Simulation summary

| compound | symmetry | functional | remark | energy of mixing from CsAlO2 and CsAlS2 in the Fd-3m structure [meV/atom] |
|---|---|---|---|---|
| AlCsOS | #74 | PBE | doubtful: the cell and its end members may not have kept one structure | -69.43 |